First-principles data

Compound; Symmetry; Case; Method; DOS near EF (about ±0.4 eV) [states/eV per atom]
312 MAX phase Hf3C2Sn; -; Al_Sn, 1 in 6; HISS; 0.203
NbAu2; No. 191; -; r2SCAN meta-GGA; 0.341